First-principles data

Compound, Space group, Functional, Bulk modulus [GPa]
Au1 Nb6 Ta5, No. 71, DFT (r2SCAN), 190
C4H8Br2CdN8, No. 14, r2SCAN+rVV10, 20